Calculated properties

Formula & Symmetry & Theory & Computed energy gap [eV] \\
\hline
Ga2AlBP4 & I-42m & HISS+SOC & 2.10 \\
CsTlGeCl5Br & Imm2 & HSE06 & 3.12 \\
CaInFeF6 & P312 & LDA & 0.36 \\
HfZr4S3Se7 & P3m1 & r²SCAN+D3(BJ) & 0.64 \\